At the DFT (r2SCAN) level, ordered InSe0.75S0.25 in P-3m1 (P-3m1 configuration, 0% heteroatomic pairs) (remark: doubtful: it includes the strain energy of another functional's geometry) shows a relative energy E_rel (reference: P3m1 ordering) of -0.232 meV/atom.
At the PBE+D4 level, ordered GaTe0.75Se0.25 in P-3m1 (P-3m1 configuration, 0% heteroatomic pairs) (remark: doubtful: it includes the strain energy of another functional's geometry) shows a relative energy E_rel (reference: P3m1 ordering) of 0.572 meV/atom.
At the DFT (LDA) level, ordered Ga0.5Sc0.5N in P-3m1 (remark: doubtful: it includes the strain energy of another functional's geometry) shows a relative energy E_rel (reference: P3m1 ordering) of -3.634 meV/atom.
At the MACE-MPA-0+D3(BJ) (machine-learned potential) level, ordered InSe0.25S0.75 in P-3m1 (P-3m1 configuration, 0% heteroatomic pairs) shows a relative energy E_rel (reference: P3m1 ordering) of -1.618 meV/atom.
At the LAK level, YScInN3 in P-3m1 (P-3m1 order with 33% unlike pairs) (remark: doubtful: it includes the strain energy of another functional's geometry) shows a relative energy E_rel (reference: P3m1 ordering) of 0.438 meV/atom.
According to DFT (LDA), Sn3S2Se4 in P-3m1 (P-3m1 configuration, 33% heteroatomic pairs) (remark: doubtful: it includes the strain energy of another functional's geometry) has a relative energy E_rel (reference: P3m1 ordering) of 0.233 meV/atom.
According to MACE-MPA-0 (machine-learned potential), ordered Mg0.5Zn0.5O in Pmn21 has a relative energy E_rel (reference: P3m1 ordering) of -0.266 meV/atom.
According to RPBE, TaNbVN3 in P-6m2 (P-6m2 configuration, 14% heteroatomic pairs) (remark: doubtful: it includes the strain energy of another functional's geometry) has a relative energy E_rel (reference: P3m1 ordering) of -0.039 meV/atom.
At the DFT (r2SCAN) level, Mo2Cr2CN3 in P-6m2 (P-6m2 configuration, 20% heteroatomic pairs) (remark: doubtful: it includes the strain energy of another functional's geometry) shows a relative energy E_rel (reference: P3m1 ordering) of -0.156 meV/atom.
At the r2SCAN+rVV10 level, WSSe in P-6m2 (remark: doubtful: it includes the strain energy of another functional's geometry) shows a relative energy E_rel (reference: P3m1 ordering) of 1.972 meV/atom.
At the HSEsol level, ordered In0.5Ga0.5Sb in Cm (Cm configuration, 54% heteroatomic pairs) (remark: doubtful: it includes the strain energy of another functional's geometry) shows a relative energy E_rel (reference: P3m1 ordering) of -5.137 meV/atom.
According to SevenNet-l3i5 (machine-learned potential), MgCdZnO3 in P-3m1 (P-3m1 configuration, 0% heteroatomic pairs) has a relative energy E_rel (reference: P3m1 ordering) of 2.055 meV/atom.
According to DFT-PBE, HfNb2Mo3N6 in P-6m2 (P-6m2 configuration, 0% heteroatomic pairs) (remark: doubtful: it includes the strain energy of another functional's geometry) has a relative energy E_rel (reference: P3m1 ordering) of -7.622 meV/atom.
At the DFT (r2SCAN) level, Mo2SSe3 in P-3m1 (P-3m1 order with 20% unlike pairs) (remark: doubtful: it includes the strain energy of another functional's geometry) shows a relative energy E_rel (reference: P3m1 ordering) of 0.787 meV/atom.
According to SevenNet-l3i5+D3(BJ) (machine-learned potential), ordered WS0.5Se1.5 in P-3m1 (P-3m1 configuration, 5% heteroatomic pairs) has a relative energy E_rel (reference: P3m1 ordering) of 1.657 meV/atom.
According to DFT-PBEsol, Hf3Zr5N8 in P-6m2 (P-6m2 order with 12% unlike pairs) (remark: doubtful: it includes the strain energy of another functional's geometry) has a relative energy E_rel (reference: P3m1 ordering) of 0.602 meV/atom.